First-principles data

When an F atom (bonded to Ge of the surface; one of 2 alike) of the adsorbed product of the step WF5* → WF4* + F* (earlier: WF6 dissociates at its bond to F) on bare (100)-oriented germanium surface with asymmetric dimers in a primitive (2×2) pattern (coverage 0.78 per nm²) is calculated with r2SCAN on r2SCAN+rVV10 geometries (remark: the product may have lower forms), the F Bader charge (ground state) is -0.71 e and the difference between the highest and lowest initial-state F 1s shifts of like atoms is 0.15 eV.
When an F atom (in CF; bonded to C) of reacted CF2 (split into CHFO (with OH from the slab, with no bond to the surface) and F (on Mg)) on hydroxylated MgO(111) (13.1 bridging OH/nm²) (coverage 1.09 per nm²) is calculated with r2SCAN on r2SCAN+rVV10 geometries (remark: other products may be lower), the F Bader charge (ground state) is -0.69 e.
When migration of the fluorine interstitial in Pd in No. 225 (at the highest saddle for diffusion in three dimensions, F next to 4 Pd) is calculated with DFT-r2SCAN (remark: run without spin, though r2SCAN would give the crystal moments), the partial charge on fluorine from Bader analysis is -0.66 e and the F Bader volume is 8.1 Å^3.
When an extra F atom in amorphous Ta50N32O18 (in one cell, at the most stable site, with nearby atoms Ta 2.05, Ta 2.08, O 2.69 Å away) is calculated with DFT-r2SCAN (remark: a most stable site has a host atom moved to another place, and a lower one may have been missed; a learned potential made the glass), the F net atomic charge (Bader partitioning) is -0.73 e, the rough estimate of the partial volume of fluorine is 4.6 Å^3 and the max. host atom displacement (O moves most) is 4.86 Å.
We ran r2SCAN on r2SCAN+rVV10 geometries on an F atom (bonded to N, and to Hf of the surface) of intact adsorbed NF3 on bare monoclinic HfO2(001) (coverage 0.95 per nm²) (remark: the surface is metastable, as it has a lower form; at best metastable, as a reacted form is lower) and found that its F Bader charge (ground state) is -0.41 e.
When migration of the fluorine interstitial in NbN in No. 187 (at the highest saddle for diffusion in three dimensions, F next to 4 Nb and 3 N, host N displaced off the lattice sites) is calculated with DFT-r2SCAN, the partial charge on fluorine from Bader analysis is -0.80 e and the F Bader volume is 7.2 Å^3.
When an F atom (bonded to Si; 0.1 Å above the adsorbate-free surface's top heavy atom; one of 3 alike) of intact adsorbed SiF4 on (2×1)-reconstructed Si(100) surface with one Si–NH2 and one Si–H per dimer, all Si–NH2 on the same side of the row (coverage 0.85 per nm²) is calculated with r2SCAN on r2SCAN+rVV10 geometries, the F Bader charge (ground state) is -0.85 e, the Bader charge of F with the core hole (hole charge included) is -0.03 e, the Bader electrons gained by the adsorbate upon core-hole creation (overestimates the charge transfer) is 0.12 and the difference between the highest and lowest initial-state F 1s shifts of like atoms is 0.30 eV.
We ran DFT-r2SCAN on the (Ge_La–F_O) defect complex in A-La2O3 (charge 0, on the O site with 4 La at 2.37 to 2.45 Å, atom: F with 3 La at 2.46 to 2.50 Å, 3 O at 2.81 to 3.09 Å and 1 Ge at 3.05 Å, part of the defect) and found that its net Bader charge on F in the ground state is -0.83 e.
We ran r2SCAN on r2SCAN+rVV10 geometries on an F atom (in F3Si; bonded to Si, and to Ga of the surface) of reacted SiF4 (split into F3Si (on Ga and O) and F (on Ga)) on β-Ga2O3 (010) surface without adsorbates (coverage 0.73 per nm²) (remark: the surface is metastable, as it has a lower form; other products may be lower) and found that its F Bader charge (ground state) is -0.84 e, its Bader charge of F with the core hole (hole charge included) is -0.05 e and its Bader electrons gained by the adsorbate upon core-hole creation (overestimates the charge transfer) is 0.16.
When one F atom captured by the W monovacancy in WC in No. 187 (F next to 2 W and 6 C) is calculated with DFT-r2SCAN, the partial charge on fluorine from Bader analysis is -0.68 e and the F Bader volume is 8.1 Å^3.
When an F atom (bonded to Hf; one of 2 alike) of intact adsorbed HfF4 on bare Co(0001) surface (coverage 1.19 per nm²) is calculated with r2SCAN on r2SCAN+rVV10 geometries, the F Bader charge (ground state) is -0.67 e, the Bader charge of F with the core hole (hole charge included) is 0.03 e and the Bader electrons gained by the adsorbate upon core-hole creation (overestimates the charge transfer) is 0.55.
We ran r2SCAN on r2SCAN+rVV10 geometries on an F atom (bonded to W; F-W 1.84 Å; one of 2 alike) of intact adsorbed WF6 on bare Al(111) surface (coverage 0.91 per nm²) (remark: partly dissociated, with a bond stretched by over 18%; at best metastable, as a reacted form is lower) and found that its F Bader charge (ground state) is -0.60 e, its Bader charge of F with the core hole (hole charge included) is 0.02 e, its Bader electrons gained by the adsorbate upon core-hole creation (overestimates the charge transfer) is 0.80 and its difference between the highest and lowest initial-state F 1s shifts of like atoms is 0.12 eV.
When the (F_i–Si_C) defect complex in 4H-SiC (4H polytype, charge +3, on the C site with 4 Si at 1.89 Å, atom: F with 2 Si at 1.72 to 1.74 Å, part of the defect) is calculated with DFT-r2SCAN, the net Bader charge on F in the ground state is -0.97 e.
We ran r2SCAN on r2SCAN+rVV10 geometries on an F atom (bonded to C, and to Al of the surface) of intact adsorbed CH3F on bare α-Al2O3(0001) (coverage 0.73 per nm²) and found that its F Bader charge (ground state) is -0.71 e.
When an F atom (bonded to Ti; accepting an H bond from O; one of 4 alike) of intact adsorbed TiF4 on α-quartz SiO2(0001) surface at a geminal hydroxyl coverage of 9.7 nm⁻² (coverage 0.70 per nm²) is calculated with r2SCAN on r2SCAN+rVV10 geometries, the F Bader charge (ground state) is -0.70 e, the Bader charge of F with the core hole (hole charge included) is 0.02 e, the Bader electrons gained by the adsorbate upon core-hole creation (overestimates the charge transfer) is 0.11 and the difference between the highest and lowest initial-state F 1s shifts of like atoms is 0.32 eV.
We ran DFT-r2SCAN on the (Ti_Hf–F_O) defect complex in HfZrO4 in No. 7 (polar orthorhombic phase, Hf and Zr in alternate (001) planes, charge +1, on the O site with 2 Hf at 2.04 to 2.13 Å and 1 Zr at 2.17 Å, atom: F with 1 Hf at 2.11 Å, 1 Zr at 2.27 Å, 1 Ti at 2.34 Å and 5 O at 2.45 to 2.71 Å, part of the defect) and found that its net Bader charge on F in the ground state is -0.80 e.
When an F atom (bonded to Mo, and to In of the surface; one of 2 alike) of intact adsorbed MoF6 on bare bixbyite In2O3(111) (coverage 0.56 per nm²) is calculated with r2SCAN on r2SCAN+rVV10 geometries (remark: partly dissociated, with a bond stretched by over 18%; at best metastable, as a reacted form is lower; a bond of the surface opens), the F Bader charge (ground state) is -0.73 e, the Bader charge of F with the core hole (hole charge included) is -0.03 e, the Bader electrons gained by the adsorbate upon core-hole creation (overestimates the charge transfer) is 0.21 and the difference between the highest and lowest initial-state F 1s shifts of like atoms is 0.29 eV.
When an F atom (bonded to Si, and to Zr of the surface; F-Si 1.80 Å, F-surface Zr 2.22 Å) of intact adsorbed SiF4 on clean m-ZrO2(-111) (coverage 0.75 per nm²) is calculated with r2SCAN on r2SCAN+rVV10 geometries (remark: at best metastable, as a reacted form is lower), the F Bader charge (ground state) is -0.82 e, the Bader charge of F with the core hole (hole charge included) is -0.04 e and the Bader electrons gained by the adsorbate upon core-hole creation (overestimates the charge transfer) is 0.18.
When the (Na_Ca–La_Ca) defect complex in alpha-CaF2 (charge 0, atom: F with 3 Ca at 2.40 Å and 1 La at 2.41 Å, 2.4 Å from the defect) is calculated with DFT-r2SCAN, the net Bader charge on F in the ground state is -0.84 e and the change in F Bader charge relative to the perfect crystal is 0.01 e.
We ran r2SCAN on r2SCAN+rVV10 geometries on an F atom (bonded to S, and to Ru of the surface; one of 2 alike) of intact adsorbed SF4 on (2×2)-O_hcp/Ru(0001) at θ_O = 0.25 (coverage 0.99 per nm²) (remark: at best metastable, as a reacted form is lower; a bond of the surface opens) and found that its F Bader charge (ground state) is -0.60 e, its Bader charge of F with the core hole (hole charge included) is -0.01 e, its Bader electrons gained by the adsorbate upon core-hole creation (overestimates the charge transfer) is 0.59 and its difference between the highest and lowest initial-state F 1s shifts of like atoms is 0.29 eV.
We ran DFT-r2SCAN on the (V_Zr–F_O) defect complex in ZrSiO4 in No. 141 (charge -3, atom: F with 1 Si at 1.62 Å and 1 Zr at 2.42 Å, part of the defect) and found that its net Bader charge on F in the ground state is -0.84 e.
When an F atom (bonded to 2 In of the surface) of reacted ClF3 (split into Cl (on As and In), F (on Ga), F (on In) and F (on Ga and In)) on bare In0.5Ga0.5As(110) surface (coverage 0.69 per nm²) is calculated with r2SCAN on r2SCAN+rVV10 geometries (remark: the alloy is an ordered stand-in; other products may be lower), the F Bader charge (ground state) is -0.78 e, the Bader charge of F with the core hole (hole charge included) is -0.05 e and the Bader electrons gained by the adsorbate upon core-hole creation (overestimates the charge transfer) is 0.27.